Simulation summary

Compound; System; Theory; Remark; Forward intrinsic coercive field (maximum-slope estimate from the switching path) [MV/cm]; Intrinsic Ec from the steepest slope of the path (backward) [MV/cm]
Sr,Ta-codoped polar orthorhombic Hf0.5Zr0.5O2 (Pca2₁) with 6.25% Sr and 12.5% Ta on the cation sites; stress-free, one quasi-random Hf13Zr13Ta4Sr2O64 cell, uniform polarization reversal through the tetragonal structure; DFT (PBEsol); "the same calculation in r2SCAN+rVV10 missed its lab check; real films switch at far lower fields"; 8.8; 13.7
Sc,W-codoped polar orthorhombic ZrO2 (Pca2₁) with 6.25% Sc and 3.12% W on the cation sites; stress-free, one quasi-random Zr29Sc2WO64 cell, uniform polarization reversal through the tetragonal structure; DFT-LDA; "the same calculation in r2SCAN+rVV10 missed its lab check; real films switch at far lower fields"; 10.5; 10.8
polar orthorhombic (Pca21) Hf0.5Zr0.5O2 with Ge on 3.12% of the cation sites and Ce on 3.12% of the cation sites; stress-free, one quasi-random Hf15Zr15GeCeO64 cell, uniform polarization reversal with the polar and spacer layers swapping roles; r2SCAN meta-GGA; "the same calculation in r2SCAN+rVV10 missed its lab check; another path to the same state is lower; real films switch at far lower fields"; 11.3; 11.0
vacancy-compensated Ga-doped Pca2₁ Hf0.5Zr0.5O2, Ga on 12.5% of cation sites and vacancies on 3.12% of O sites; (001) film at 0% biaxial strain, one quasi-random Hf14Zr14Ga4O62 cell, uniform polarization reversal with oxygen crossing the cation planes, through Pbcm; DFT-LDA; "the same calculation in r2SCAN+rVV10 missed its lab check; includes an atom's hop to another site; real films switch at far lower fields"; 17.1; 13.7
polar Pca2₁ orthorhombic ZrO2; (101) film at -1% biaxial strain, uniform polarization reversal with oxygen crossing the cation planes, through Pbcm; r2SCAN+rVV10; "this method missed its lab check; real films switch at far lower fields"; 13.1; 13.1
non-centrosymmetric orthorhombic Pca21 HfO2 co-substituted with N on 3.12% of the anion positions and F on 3.12% of the anion positions; stress-free, Hf32O60N2F2 cell, uniform polarization reversal through the tetragonal structure; DFT-LDA; "the same calculation in r2SCAN+rVV10 missed its lab check; the tetragonal structure is distorted; real films switch at far lower fields"; 20.9; 20.9
vacancy-compensated Sc-doped Pca2₁ HfO2, Sc on 6.25% of cation sites and vacancies on 1.56% of O sites; (111) film at -3% biaxial strain, one quasi-random Hf30Sc2O63 cell, uniform polarization reversal with oxygen crossing the cation planes, through Pbcm; DFT (PBEsol); "the same calculation in r2SCAN+rVV10 missed its lab check; real films switch at far lower fields"; 18.3; 19.3
vacancy-compensated Y-doped Pca2₁ HfO2, Y on 6.25% of cation sites and vacancies on 1.56% of O sites; (111) film at +1% biaxial strain, one quasi-random Hf30Y2O63 cell, uniform polarization reversal through the tetragonal structure; r2SCAN meta-GGA; "the same calculation in r2SCAN+rVV10 missed its lab check; the tetragonal structure is distorted; real films switch at far lower fields"; 14.3; 15.5
zinc- and hafnium-codoped wurtzite AlN, with 8.33% and 8.33% of cation sites occupied, respectively; (0001) film at -3% biaxial strain, one quasi-random Al40Zn4Hf4N48 cell, uniform polarization reversal through the layered hexagonal structure; r2SCAN meta-GGA; "the same calculation in r2SCAN+rVV10 missed its lab check; real films switch at far lower fields"; 47.9; 46.8
vacancy-compensated Mg-doped Pca2₁ Hf0.25Zr0.75O2, Mg on 6.25% of cation sites and vacancies on 3.12% of O sites; stress-free, one quasi-random Zr23Hf7Mg2O62 cell, uniform polarization reversal through the tetragonal structure; r2SCAN meta-GGA; "the same calculation in r2SCAN+rVV10 missed its lab check; real films switch at far lower fields"; 10.0; 7.2
polar orthorhombic (Pca21) Hf0.5Zr0.5O2 with Mg on 3.12% of the cation sites, compensating vacancies on 1.56% of the O sites and uncompensated vacancies on 1.56% of the O sites; stress-free, one quasi-random Zr16Hf15MgO62 cell, uniform polarization reversal with the polar and spacer layers swapping roles; r2SCAN+rVV10; "this method missed its lab check; real films switch at far lower fields"; 10.7; 9.0
Ti-doped polar orthorhombic HfO2 (Pca2₁) with Ti on 12.5% of cation sites; (001) film at -2% biaxial strain, one quasi-random Hf28Ti4O64 cell, uniform polarization reversal with oxygen crossing the cation planes, through Pbcm; DFT-LDA; "the same calculation in r2SCAN+rVV10 missed its lab check; real films switch at far lower fields"; 17.9; 16.8
vacancy-compensated Ga-doped Pca2₁ ZrO2, Ga on 6.25% of cation sites and vacancies on 1.56% of O sites; (001) film at 0% biaxial strain, one quasi-random Zr30Ga2O63 cell, uniform polarization reversal with the polar and spacer layers swapping roles; r2SCAN+rVV10; "this method missed its lab check; real films switch at far lower fields"; 5.0; 3.0